Calculated properties

We ran LDA on MgPbSSe (space group R3m) (-0.8% biaxial strain in the (11-20) plane) and found that its electron effective mass is 0.27 m0.

When Zr3AlC2 (space group No. 194) (in the Ti3AlC2 lattice) is calculated with PBEsol, the average distance from each atom to its closest neighbor is 2.244 angstrom and the average Zr-site bond length (first coordination sphere) is 2.173 angstrom.

We ran r2SCAN+rVV10 on In3P2As (space group P3m1) (P3m1 order with 17% unlike pairs) (remark: doubtful: it includes the strain energy of another functional's geometry) and found that its formation enthalpy is -0.34 eV per atom.

We ran HSE06 on a nanosheet of MoSeTe (remark: doubtful: the step to a band edge, which was taken from another method's bands, may not hold here) and found that its EA is 4.60 eV.

We ran PET-OMAD-S (machine-learned potential) on CaAu2ZrSe4 (space group No. 119) and found that its formation enthalpy is -0.76 eV per atom.

When ordered Mg0.5Zn0.5O (space group No. 6) (under +0.75% shear between [001] and [010]) is calculated with MACE-MPA-0 (machine-learned potential), the strain energy E_s is 0.084 meV/atom and the τ is 0.294 GPa.

We ran r2SCAN on KNaFeF4 (space group No. 38) (remark: doubtful: it includes the strain energy of another functional's geometry) and found that its formation enthalpy is -2.68 eV per atom.

When ordered Mg0.5Zn0.5Se (space group No. 156) is calculated with PET-OMat-S+D3(BJ) (machine-learned potential), the formation enthalpy is -0.92 eV per atom.

We ran PET-OMAD-S (machine-learned potential) on ordered Sn0.25Si0.25Ge0.5 (space group No. 6) (under uniaxial strain of -2% in the [001] direction) and found that its mean atomic volume is 24.3 Å³/atom.

When InAl2N3 (space group No. 156) (in the GaAl2N3 lattice) is calculated with PBE+SOC, the computed band gap E_g is 1.53 eV.

When Sr2PbZrO6 (space group P4/mmm) is calculated with MACE-MPA-0 (machine-learned potential), the lowest zone-center optical phonon frequency (negative if imaginary) is -92.96 cm^-1.

We ran r2SCAN on AlInGa6Sb8 (space group No. 216) (pressure: 1.5 GPa) and found that its unit cell dimension a is 12.28 angstrom, its crystal density is 5.504 g/cm3, its average distance from each atom to its closest neighbor is 2.647 angstrom, its minimum first-shell coordination distance d_min of Al is 2.665 angstrom, its largest Al–ligand distance in the first coordination shell is 2.665 angstrom and its change in cell volume is -2.647 %.

When Ba2ZrSnO6 (space group C2/m) (on the lattice of Pb2ZrSnO6) is calculated with r2SCAN (remark: doubtful), the harmonic mean of the directional hole effective masses is 1.191 m0.

We ran PBEsol on Sc2InAlN4 (space group No. 12) (+2.4% strain along the [100] axis, no transverse cell relaxation) (remark: doubtful) and found that its electron effective mass is 0.61 m0.

We ran MACE-MPA-0 (machine-learned potential) on Heusler VMn2Al (space group No. 225) and found that its mean atomic volume is 12.2 Å³/atom.

When B2 YRh (space group Pm-3m) (-0.75% uniaxial strain along [001]) is calculated with PET-OMAD-S (machine-learned potential) (remark: without LO-TO splitting), the highest-frequency Γ mode without LO–TO splitting is 148 cm^-1.